Computed values

Q: What does HSE give for Tl₃OAt (P6₃/mmc, no. 194)?
A: The electron effective mass is 0.23 mₑ.

Q: What does MS0 give for BeCd₂SeTe₂ (I4̄m2, no. 119)?
A: The electron effective mass is 0.14 mₑ.

Task: estimate the HSE06+D3(BJ) result for a freestanding sheet of La₂PbI₂ (P3̄m1, no. 164) (3 layers).
Answer: electron effective mass 0.25 mₑ

Task: estimate the HSE12s result for PbMn₂Cl₆ (P3̄1m, no. 162) (remark: doubtful).
Answer: electron effective mass 0.79 mₑ